Simulation summary

DFT-PBEsol run on MgCdZn2O4 (space group Cmmm) (remark: doubtful) finished: lowest optical phonon at the zone centre (negative if imaginary) = -80.83 cm⁻¹, mean electronic relative permittivity = 5.229, long-wavelength refractive index (mean over directions) = 2.287
PBEsol+DMFT run on Ba2CoGa (space group R3m), on the lattice of Ba2PtGa finished: largest lasting moment of a d shell in the paramagnet = 0.534 μB, largest instantaneous moment of a d shell = 1.490 μB, mass enhancement of the quasiparticles = 1.434
hybrid DFT (HSE06) run on Mo6AgNi (space group Pm-3) finished: shear modulus (Hill average) = 91.84 GPa, Young's modulus (Hill average) = 245.6 GPa, elastic constant C11 = 475.7 GPa, elastic constant C12 = 138.5 GPa, elastic constant C44 = 59.67 GPa, Poisson's ratio (Hill average) = 0.337
MACE-MPA-0 (machine-learned potential) run on Mg2HgZnTe2S2 (space group Fmm2) finished: bulk modulus = 40 GPa
r2SCAN+SOC run on Mg3AuGa3Ge2 (space group P-62m) finished: energy of formation = -0.2 eV per atom
DFT-PBEsol run on Ti3Te (space group Pm-3m) finished: volume = 17 Å³ per atom
DFT-PBEsol run on LaYOs2Ge2Si4 (space group Amm2) finished: volume = 18 Å³ per atom
r2SCAN+SOC run on Sr4Cd4SiGe3 (space group I4mm) finished: density of states within about 0.4 eV of the Fermi level = 0.199 states/eV per atom
N12-SX run on RbK3Na2As2 (space group P3m1), -3% axial strain in the [11-20] direction finished: calculated smallest direct gap = 0.643 eV, energy relative to the unstrained cell = 3.249 meV/atom, uniaxial stress, positive in tension = -1.036 GPa
TM run on TiCr2 (space group Fd-3m) finished: density of states within about 0.2 eV of the Fermi level = 0.525 states/eV per atom
Stillinger-Weber (force field) run on Cd3HgS3Te (space group R3m) finished: bulk modulus = 57 GPa
DFT (LDA) run on KTlTeSe4 (space group Cm) finished: volume = 28 Å³ per atom